First-principles data

Formula	Space group	System	Method	Remark	Result
TiSeTe	-	two-dimensional structure	PBE	-	density of states within about 0.2 eV of the Fermi energy 0.428 states/eV per atom
La₂NiLiSb₄	P4̄m2	+2% (100) biaxial strain	revPBE	-	density of states within about 0.2 eV of the Fermi energy 0.450 states/eV per atom
ZnCdO2	P4/mmm	+1.2% biaxial strain in the (100) plane	r2SCAN	-	density of states within about 0.2 eV of the Fermi energy 0.048 states/eV per atom; total energy per atom referenced to zero strain 2.575 meV/atom; ⟨σ∥⟩ (tension positive) 2.954 GPa
TaNb₂N₃	Cm	under biaxial strain of +3% in the (001) plane, other dimensions fixed	PBE	doubtful	density of states within about 0.2 eV of the Fermi energy 0.076 states/eV per atom
PtIrGeSi	Pmn2₁	-	PBEsol	-	density of states within about 0.2 eV of the Fermi energy 0.142 states/eV per atom
PtMoS₂Te₂	P3m1	-	rVV10	-	density of states within about 0.2 eV of the Fermi energy 0.583 states/eV per atom
RePBr	P6̄m2	-	PBE+rVV10L	-	density of states within about 0.2 eV of the Fermi energy 0.911 states/eV per atom
W3Ag	P2/m	+2% biaxial strain in the (010) plane	AM05	-	density of states within about 0.2 eV of the Fermi energy 0.685 states/eV per atom; total energy per atom referenced to zero strain 16.76 meV/atom; ⟨σ∥⟩ (tension positive) 8.104 GPa